{"compound": "BaSrCa₂Sb₂O", "space_group": "I4mm", "method": "MACE-MPA-0 (machine-learned potential)", "mean atomic volume [A^3/atom]": 29.5}
{"compound": "CaAg₂S₂", "space_group": "P-3m1", "method": "M06", "calculated band-gap energy [eV]": 2.54}
{"compound": "Mg₂Rh", "space_group": "C2/c", "method": "PET-OMAD-S (machine-learned potential)", "remark": "without LO-TO splitting", "maximum zone-center phonon frequency (no LO-TO splitting) [cm^-1]": 381}
{"compound": "In₃GaSe₄", "space_group": "R3m", "system": "+1.6% axial strain along [11-20] at fixed cross-section", "method": "rVV10", "remark": "without LO-TO splitting", "maximum zone-center phonon frequency (no LO-TO splitting) [cm^-1]": 237}